| formula | symmetry | system | theory | remark | relative energy per 14-atom cell (above its nonmagnetic state) [eV] |
|---|---|---|---|---|---|
| NbAs | I4_1md, No. 109 | freestanding 0.8-nm-diameter nanowire oriented along the [110] direction, 14 atoms per repeat, as Nb7As7, in a competing spin state with moments of up to 0.09 μB that sum to 0.11 μB | DFT-r2SCAN | partly reconstructed from the ideal cut | 0.00 |